When the Ni-O pair (Ni on Cu's site and interstitial O) in Cu in Fm-3m (108-site supercell, 4.03 Å apart, sharing 1 host neighbour, O beside 6 Cu) is calculated with PBEsol on rescaled r2SCAN geometries (remark: not checked against measurements), the Eb (positive if bound) is -0.008 eV.